{"formula": "orthorhombic Sr2Pd4Ga3", "sg": "Cmce", "xc": "r²SCAN", "average Bader charge of Sr [e]": 1.34, "average Bader charge of Pd [e]": -0.79, "average Bader charge of Ga [e]": 0.16}
{"formula": "tetragonal Sr2Au4Ga3Si", "sg": "P-4m2", "xc": "r²SCAN", "average Bader charge of Sr [e]": 1.44, "average Bader charge of Au [e]": -1.06, "average Bader charge of Ga [e]": 0.37, "average Bader charge of Si [e]": 0.27}
{"formula": "monoclinic Rb4KReO6", "sg": "C2/m", "xc": "r²SCAN", "average Bader charge of Rb [e]": 0.84, "average Bader charge of K [e]": 0.84, "average Bader charge of Re [e]": 3.07, "average Bader charge of O [e]": -1.21}
{"formula": "PbCoBr4", "sg": "Cmcm", "xc": "r2SCAN+U+rVV10", "average Bader charge of Pb [e]": 1.23, "average Bader charge of Co [e]": 1.11, "average Bader charge of Br [e]": -0.58}
{"formula": "tetragonal V2Rh3Zn", "sg": "P4/mmm", "xc": "r²SCAN", "average Bader charge of V [e]": 1.16, "average Bader charge of Rh [e]": -0.89, "average Bader charge of Zn [e]": 0.36}
{"formula": "rhombohedral Zr3Ni8Ga", "sg": "R3m", "xc": "r²SCAN", "average Bader charge of Zr [e]": 1.53, "average Bader charge of Ni [e]": -0.57, "average Bader charge of Ga [e]": -0.03}
{"formula": "monoclinic BaBi2Mo4O16", "sg": "C2/c", "xc": "r²SCAN", "average Bader charge of Ba [e]": 1.74, "average Bader charge of Bi [e]": 2.13, "average Bader charge of Mo [e]": 2.74, "average Bader charge of O [e]": -1.06}
{"formula": "rhombohedral CaCuAu4Ga2", "sg": "R-3m", "xc": "r²SCAN", "average Bader charge of Ca [e]": 1.46, "average Bader charge of Cu [e]": 0.36, "average Bader charge of Au [e]": -0.73, "average Bader charge of Ga [e]": 0.56}
{"formula": "monoclinic KBeCmF6", "sg": "P21/m", "xc": "r²SCAN", "average Bader charge of K [e]": 0.92, "average Bader charge of Be [e]": 1.78, "mean net Bader charge per curium atom [e]": 2.35, "average Bader charge of F [e]": -0.84}
{"formula": "orthorhombic CaPd5As2", "sg": "Immm", "xc": "r²SCAN", "average Bader charge of Ca [e]": 1.47, "average Bader charge of Pd [e]": -0.24, "average Bader charge of As [e]": -0.14}
{"formula": "orthorhombic TaMnSi", "sg": "Pnma", "xc": "r²SCAN", "average Bader charge of Ta [e]": 1.08, "average Bader charge of Mn [e]": 0.07, "average Bader charge of Si [e]": -1.15}
{"formula": "triclinic VO(S2O7)(SO4)", "sg": "P-1", "xc": "r2SCAN+rVV10", "average Bader charge of V [e]": 2.33, "average Bader charge of S [e]": 4.01, "average Bader charge of O [e]": -1.20}
{"formula": "hexagonal RhNb3S6", "sg": "P6322", "xc": "r²SCAN", "average Bader charge of Rh [e]": 0.52, "average Bader charge of Nb [e]": 1.57, "average Bader charge of S [e]": -0.87}
{"formula": "monoclinic Cs2Rb3TlI6", "sg": "C2/m", "xc": "r2SCAN+rVV10", "average Bader charge of Cs [e]": 0.80, "average Bader charge of Rb [e]": 0.82, "average Bader charge of Tl [e]": 0.62, "average Bader charge of I [e]": -0.78}
{"formula": "tetragonal Ca2AgGa6Sn", "sg": "P-4m2", "xc": "r²SCAN", "average Bader charge of Ca [e]": 1.41, "average Bader charge of Ag [e]": -0.49, "average Bader charge of Ga [e]": -0.36, "average Bader charge of Sn [e]": -0.15}
{"formula": "tetragonal LaCrFeP2", "sg": "I-4m2", "xc": "r²SCAN", "average Bader charge of La [e]": 1.51, "average Bader charge of Cr [e]": 0.83, "average Bader charge of Fe [e]": 0.27, "average Bader charge of P [e]": -1.30}